{"compound": "Sn2LaKO6", "space_group": "#123", "method": "SevenNet-l3i5 (machine-learned potential)", "single-crystal elastic constant C44 [GPa]": 71.84, "ν_VRH": 0.266, "isotropic aggregate VP [km/s]": 6.447, "aggregate shear-wave velocity VS [km/s]": 3.641, "θD from elastic constants [K]": 502.2}